gaseous P2H4⁻ (doublet, anion of: diphosphane) was studied in ωB97X-D3(BJ) (remark: the ion is at best metastable), where its Hirshfeld charge q(PH2) per group equals -0.50 e and its Hirshfeld spin per PH2 unit equals 0.50.